compound	space group	system	method	remark	net spin moment at charge +2 [μ_B]
monoclinic hafnium(IV) oxide	P2$_1$/c	substitutional magnesium impurity at the hafnium site paired with a substitutional tin impurity at the hafnium site	HSE	the host may rearrange around Mg_Hf–Sn_Hf(+2)	2